tetragonal Eu-Ga compound EuGa4 [I4/mmm, tetragonal] (+1.5% biaxial strain in the (001) plane) was studied in LDA (VWN) (remark: doubtful), where its DOS within ~0.2 eV of EF equals 0.398 states/eV per atom and its degree of spin polarisation around EF equals 30.37 %. Nb2FeNiS2 [Pm] was studied in PBE (remark: doubtful), where its DOS within ~0.2 eV of EF equals 0.208 states/eV per atom. Within r2SCAN+rVV10, hexagonal Nb-Mo-Pt compound NbMoPt6 [P-6m2, hexagonal] is found to have a DOS within ~0.2 eV of EF of 0.533 states/eV per atom. monoclinic platinum gold nickel silicide (PtAuNi2Si4) [Pm, monoclinic] was studied in revPBE, where its DOS within ~0.2 eV of EF equals 0.410 states/eV per atom. CuSe2 [Pnnm] was studied in PBE, where its DOS within ~0.2 eV of EF equals 0.498 states/eV per atom, its direction-averaged ωp equals 4.589 eV and its bulk resistivity × MFP, directional mean equals 13.61 10⁻¹⁶ Ω m². In the lab, CuSe2 (phase not stated) shows a plasma energy of 5.4 eV (approximate, free-carrier part with interband transitions removed, reflectivity Drude-oscillator fit). tetragonal Cd4CI4 [I4/mmm, tetragonal] was studied in PBE (remark: doubtful), where its DOS within ~0.2 eV of EF equals 0.130 states/eV per atom. PbCNi3 [Pm-3m] (on the lattice of MgCNi3) was studied in LDA, where its DOS within ~0.2 eV of EF equals 0.520 states/eV per atom, its Hill-averaged shear modulus GH equals 83.07 GPa, its aggregate Young's modulus Y (VRH) equals 229.1 GPa, its c11 equals 504.0 GPa, its c12 equals 222.2 GPa and its c44 equals 57.47 GPa. Within PBEsol, monoclinic NbTa2PC2 [Pm, monoclinic] is found to have a DOS within ~0.2 eV of EF of 0.580 states/eV per atom. tetragonal Cu-In-Sn compound Cu6InSn [P4/mmm, tetragonal] was studied in PBE+D3(BJ), where its DOS within ~0.2 eV of EF equals 0.292 states/eV per atom. Within PBEsol, orthorhombic hafnium tungsten niobium nitride (HfWNbN3) [Imm2, orthorhombic] (at 16 GPa) is found to have a DOS within ~0.2 eV of EF of 0.376 states/eV per atom. Within r2SCAN, trigonal Sn2CGe [P3m1, trigonal] is found to have a DOS within ~0.2 eV of EF of 0.337 states/eV per atom. Within vdW-DF-C09, monoclinic TiGeSi [C2/c, monoclinic] (+2% uniaxial strain along [001]) is found to have a DOS within ~0.2 eV of EF of 0.386 states/eV per atom. Within PBEsol, WP2 [C2/m] (-3% uniaxial strain along [010]) is found to have a DOS within ~0.2 eV of EF of 0.251 states/eV per atom, an energy relative to the unstrained structure of 12.48 meV/atom and a stress along the uniaxial loading direction (positive for tension) of -9.283 GPa. Within PBEsol, rhombohedral copper thallium oxide (CuTlO2) [R-3m, rhombohedral] (at 6 GPa) is found to have a DOS within ~0.2 eV of EF of 0.880 states/eV per atom, a mean Fermi velocity ⟨vF⟩ of 2.477 10⁵ m/s and a max. atomic spin moment ms of 0.001 Bohr magnetons. vacancy-ordered double perovskite Rb2WCl6 [Fm-3m] was studied in PBE, where its DOS within ~0.2 eV of EF equals 1.334 states/eV per atom, its Hill-averaged shear modulus GH equals 5.48 GPa, its aggregate Young's modulus Y (VRH) equals 13.97 GPa, its c11 equals 15.63 GPa, its c12 equals 7.60 GPa and its c44 equals 6.76 GPa. Ti3Co3Ge2Si [P-6] (-1% biaxial strain in the (0001) plane) was studied in PBEsol, where its DOS within ~0.2 eV of EF equals 0.726 states/eV per atom, its energy relative to the unstrained structure equals 2.252 meV/atom and its average in-plane stress (tensile positive) equals -2.930 GPa.